DFT results

When cubic GaMo4Se8 is calculated with HSE03, the net magnetization is 0.08 μB/atom.
When NiCoRu2 (#123) (on the lattice of Fe2CoNi) is calculated with LDA, the net magnetization is 0.24 μB/atom.